Computed values

## N dangling bond (backed by two Si) near the interface of Si<sub>3</sub>N<sub>4</sub> on Si(001), 1.6 Å into the amorphous Si3N4 from interface 1, total charge 0, reaction: N-H + H′2 → N-H′ + HH′
r2SCAN meta-GGA results
remark: one path at one site in one model; more than one step, with one saddle converged; only H's modes are counted; not checked against measurements
vibrational zero-point term in the forward activation barrier for ¹H: -0.050 eV
ΔZPE of the forward barrier for D: -0.035 eV
ΔE<sub>ZPE</sub>,rev (H): -0.051 eV
ΔZPE of the reverse barrier with deuterium: -0.036 eV
zero-point energy of the products minus that of the reactants, with hydrogen: 0.001 eV
reaction ZPE change, products minus reactants, with D: 0.001 eV

## InGaZnO<sub>4</sub> with an amorphous structure, O atom (bonded to 2 Ga and 1 Zn; 2.53 Å from the defect) at an O vacancy (charge +2; the missing O was bonded to 2 Ga and 1 Zn; nearest metals Zn at 1.8 Å, Ga at 2.2 Å, Ga at 2.3 Å, Zn at 2.9 Å and Zn at 3.4 Å)
r2SCAN meta-GGA results
remark: not checked against measurements; a learned potential made the glass; without the cell's charged background, about 0.2 eV higher per unit of positive charge; with the core hole its sign may differ
initial-state O 1s core-level binding energy shift relative to the O average in the defect-free film: 0.07 eV
initial-state chemical shift of the O 1s XPS binding energy from the same atom's defect-free value: -0.29 eV